Computed values

Mg4Pd2GaAl (P-6m2) / DFT (PBEsol) (remark: doubtful) / D(E) averaged from about 0.4 eV below to about 0.4 eV above E_F: 0.280 states/eV per atom
Pt4Pd3Al (Fmmm) / DFT (PBEsol) / D(E) averaged from about 0.4 eV below to about 0.4 eV above E_F: 0.966 states/eV per atom
FeP2RhSr (No. 119) / DFT (r2SCAN) / D(E) averaged from about 0.4 eV below to about 0.4 eV above E_F: 0.397 states/eV per atom / G_H: 53.91 GPa / Young's modulus (Voigt–Reuss–Hill average): 136.7 GPa / elastic stiffness constant C11: 228.9 GPa / elastic stiffness constant C12: 80.48 GPa / elastic stiffness constant C13: 54.93 GPa
Rh7Y (No. 225), point defect Cu_{Rh} (next to 12 Rh), substituted fraction x = 1/28 / SOGGA / D(E) averaged from about 0.4 eV below to about 0.4 eV above E_F: 0.995 states/eV per atom
Ce3YRh4P4 (C2) / DFT (PBEsol) / D(E) averaged from about 0.4 eV below to about 0.4 eV above E_F: 1.817 states/eV per atom / energy of mixing ΔE_mix (reference states: YRhP and CeRhP, both in space group I41md): 1.696 meV atom⁻¹
In3Sn4 (No. 139), point defect Ga_{In} (next to 8 In and 4 Sn), substituted fraction x = 1/15 / MS0 / D(E) averaged from about 0.4 eV below to about 0.4 eV above E_F: 0.478 states/eV per atom
C2N4Ta3W3 (No. 156) / hybrid DFT (HSE06) / D(E) averaged from about 0.4 eV below to about 0.4 eV above E_F: 0.129 states/eV per atom
Nb2PZr (No. 63), point defect P_{Nb}^×, 24-site supercell / r2SCAN+SOC / D(E) averaged from about 0.4 eV below to about 0.4 eV above E_F: 0.466 states/eV per atom
TaVSi2P2 (P4mm) / DFT (r2SCAN) / D(E) averaged from about 0.4 eV below to about 0.4 eV above E_F: 0.223 states/eV per atom
L21 Co2MnSn, point defect Ga_{Co}, with 12.5% gallium / DFT (PBEsol) / D(E) averaged from about 0.4 eV below to about 0.4 eV above E_F: 0.449 states/eV per atom / spin polarization P close to the Fermi level: 11.20 % / net spin magnetization integrated over the cell: 20.16 Bohr magnetons / largest on-site spin moment: 3.233 Bohr magnetons
Al2Sc (No. 194) / r2SCAN+SOC / D(E) averaged from about 0.4 eV below to about 0.4 eV above E_F: 0.545 states/eV per atom
NbSiBi (P4/nmm) / DFT (PBEsol) / D(E) averaged from about 0.4 eV below to about 0.4 eV above E_F: 0.312 states/eV per atom